Relaxed structures from a DFT study of Ga on Al's site next to Si on Al's site in Al2O3 (C2/m); on the Al site with 4 O at a mean 1.77 Å and the Al site with 4 O at a mean 1.77 Å

They can include metastable forms, forms that only their symmetry keeps from distorting, and reference structures, such as a clean host or a free molecule. Many lattices were held, and may come from another functional. Learned potentials proposed many of the starting structures, and made any amorphous part.

A supercell with the defect (74 Al, 1 Ga, 114 O and 1 Si atoms, net moment 1 μB), relaxed in HSE06:
190
Lattice="1.3533 11.64 -5.4554 -10.4556 5.82 -5.4297 3.1978 7.275 10.8979" pbc="T T T"
Al -8.425 14.55 -9.27
Al -8.429 17.464 -9.275
O -8.033 11.628 -7.555
O -8.032 14.548 -7.561
O -8.031 17.463 -7.566
Al -5.22 13.026 -7.054
Al -5.214 15.975 -7.052
O -4.3 11.558 -6.774
O -4.294 14.508 -6.767
Al -8.369 10.186 -6.406
Al -8.343 13.091 -6.422
Al -2.453 14.528 -6.441
Al -8.339 16.004 -6.43
O -0.611 11.632 -5.811
O -6.515 13.087 -5.799
O -6.508 16.002 -5.805
O -6.505 18.915 -5.814
O -6.595 10.208 -5.688
O -2.571 10.167 -5.073
O -8.53 11.659 -5.052
O -2.604 13.081 -5.075
O -8.499 14.554 -5.064
O -2.599 15.997 -5.083
O -8.504 8.692 -5.05
Al -0.768 13.087 -4.458
Al -6.648 5.803 -4.445
Al -6.684 8.765 -4.399
Al -0.746 10.189 -4.443
Al -6.683 11.643 -4.419
Al -6.666 14.548 -4.445
Al -6.658 17.458 -4.447
Al -6.661 20.37 -4.442
O -4.827 8.734 -4.133
O 1.097 10.187 -4.128
O -4.829 11.639 -4.103
O 1.075 13.089 -4.128
O -4.827 14.549 -4.115
O -4.817 17.457 -4.128
Al -3.878 7.277 -3.854
Al -3.883 10.187 -3.846
Al -3.893 13.093 -3.825
Al -3.887 16.001 -3.834
O -6.965 4.36 -3.307
O -6.951 7.27 -3.324
O -1.047 8.726 -3.315
O -7.002 10.193 -3.255
O -1.067 11.638 -3.313
O -6.982 13.102 -3.298
O -1.072 14.547 -3.318
O -6.978 16.008 -3.307
O -6.957 18.909 -3.313
O -6.963 21.827 -3.306
O -3.492 4.348 -2.122
O -3.491 7.27 -2.139
O -3.487 10.183 -2.132
O -3.484 13.097 -2.117
O -3.487 15.996 -2.128
O -3.481 18.921 -2.143
Al -0.664 5.819 -1.603
Al -6.566 7.263 -1.607
Al -0.658 8.731 -1.607
Al -6.564 10.185 -1.567
Al -0.658 11.642 -1.611
Al -6.575 13.095 -1.594
Al -0.666 14.555 -1.611
Al -6.571 16.005 -1.601
Al -0.653 17.475 -1.634
Al -6.565 18.913 -1.603
Al -6.543 21.825 -1.606
O 0.255 4.361 -1.303
O -5.637 5.802 -1.32
O 0.271 7.275 -1.32
O -5.633 8.721 -1.312
O 0.275 10.188 -1.32
O -5.632 11.645 -1.298
O 0.27 13.1 -1.32
O -5.641 14.549 -1.309
O 0.267 16.012 -1.322
O -5.628 17.456 -1.32
O -5.626 20.366 -1.32
Al -3.795 5.812 -0.997
Al -3.79 8.725 -1.001
Al -3.791 11.637 -0.992
Al 2.115 13.098 -0.999
Al -3.802 14.55 -0.984
Al -3.787 17.466 -1.009
Al -3.79 20.369 -0.998
O -1.968 2.901 -0.365
O -1.966 5.819 -0.37
O -1.96 8.732 -0.37
O -1.955 11.642 -0.367
O -7.872 13.1 -0.353
O -1.957 17.457 -0.416
O -7.867 10.19 -0.342
O -1.952 14.551 -0.345
O -3.946 18.929 0.344
O -3.947 7.276 0.364
O -3.944 10.19 0.371
O 1.961 11.643 0.364
O -3.938 13.103 0.387
O 1.963 14.551 0.363
O -3.946 15.982 0.373
O -3.942 21.832 0.372
Al -2.12 4.359 0.993
Al -2.119 7.279 0.993
Al -2.112 10.185 0.997
Al -8.023 11.642 1.015
Al -2.098 13.076 0.987
Al -2.105 16.02 0.952
Al -2.099 18.938 0.961
O -0.279 4.361 1.328
O -0.283 7.285 1.325
O -6.171 8.735 1.327
O -0.27 10.191 1.319
O -6.178 11.641 1.333
O -0.264 13.102 1.323
O -6.18 14.551 1.329
O -0.271 15.996 1.341
O -6.16 17.463 1.328
O -0.261 18.912 1.311
O -6.152 20.362 1.344
Al 0.651 2.905 1.618
Al 0.643 5.826 1.619
Al -5.24 7.277 1.61
Al 0.663 8.734 1.61
Al -5.236 10.189 1.62
Al 0.667 11.644 1.608
Al -5.246 13.096 1.62
Al 0.685 14.547 1.622
Al -5.241 16.004 1.624
Al 0.665 17.457 1.619
Al -5.21 18.908 1.625
O -2.444 17.485 2.002
O -2.419 5.822 2.121
O -2.424 8.74 2.131
O -2.416 11.647 2.129
O -2.42 20.364 2.129
O -2.386 14.529 2.176
O 1.061 2.912 3.322
O 1.048 5.831 3.324
O 1.05 8.75 3.321
O -4.838 10.191 3.328
O 1.019 11.673 3.327
O -4.844 13.099 3.326
O 1.175 14.521 3.308
O -4.901 16.007 3.344
O 1.106 17.44 3.317
O 1.054 20.346 3.326
Al -2.013 8.766 3.836
Al -2.033 11.712 3.836
Si -2.067 14.71 3.819
Ga -2.139 17.269 3.805
O -1.088 7.3 4.123
O -1.1 10.242 4.129
O -6.984 11.649 4.143
O -1.18 13.259 4.084
O -7.008 14.542 4.148
O -0.887 15.824 4.186
Al 0.757 4.37 4.457
Al 0.75 7.287 4.457
Al 0.744 10.205 4.457
Al -5.144 11.644 4.466
Al 0.771 13.127 4.464
Al -5.169 14.548 4.462
Al 0.884 15.98 4.457
Al 0.731 18.878 4.456
O -3.266 14.508 5.042
O -3.305 8.741 5.083
O 2.586 10.197 5.071
O -3.309 11.649 5.093
O 2.614 13.079 5.087
O 2.641 15.999 5.093
O 0.6 5.821 5.821
O 0.6 8.743 5.817
O 0.591 11.661 5.806
O -5.288 13.106 5.828
O 0.657 14.519 5.839
Al 2.434 8.734 6.439
Al 2.452 11.644 6.435
Al -3.463 10.181 6.458
Al 2.469 14.533 6.467
O -1.62 10.18 6.779
O -1.61 13.089 6.761
Al -0.687 8.725 7.072
Al -0.685 11.634 7.069
O 2.125 7.279 7.575
O 2.128 10.191 7.572
O 2.148 13.082 7.588
Al 2.513 7.27 9.286
Al 2.523 10.182 9.284
